Calculated properties

Task: estimate the DFT-HSE06 result for the (112̄0) facet of VPbAsO₆ (space group No. 149) (10.0 Å film).
Answer: γ_surf 0.2 J m⁻²

Task: estimate the DFT-r2SCAN result for InCoTi₂ (space group No. 2).
Answer: N(E) within ~0.4 eV of EF 0.801 states/eV per atom

Task: estimate the MS-B86bl result for a neutral S vacancy (site 3 of 5) in Mg2Pb5S5Se2 (space group Cm) (42-atom cell, from the pure elements) (remark: doubtful: it includes the strain energy of another functional's geometry).
Answer: defect formation energy 1.7 eV

Q: What does DFT-HSE06 give for the (11-20) surface of RbRuF6 (space group R-3m) (3.9 Å film)?
A: The average nearest-neighbour interatomic distance is 1.981 Å, the z_max − z_min of the slab's atomic positions is 2.582 Å and the smallest interatomic separation is 1.853 Å.

Q: What does DFT-r2SCAN give for the (101̄0) facet of Ga₃IrY₂ (space group No. 194) (9.4 Å film)?
A: The N(E) within ~0.2 eV of EF is 0.442 states/eV per atom.

Task: estimate the DFT-PBEsol result for the neutral point defect Oᵢ in Ti₃GeO₈ (space group No. 115) (48-atom cell).
Answer: calculated largest gap near EF 2.348 eV and calculated occupied-unoccupied gap 2.348 eV

Task: estimate the DD-RSH-CAM result for the point defect W(Ge) in Gd₂GeO₅ (space group No. 14) (1 in 4).
Answer: calculated occupied-unoccupied gap 3.139 eV, net spin magnetic moment per cell 58 μ_B and maximum site-projected spin moment 6.989 μ_B

Q: What does DFT (LDA) give for the point defect Ag(Ru) in Ga₅RuY (space group No. 123) (1 in 4) (remark: doubtful: it includes the strain energy of another functional's geometry)?
A: The ΔE_sub is 1.3 eV.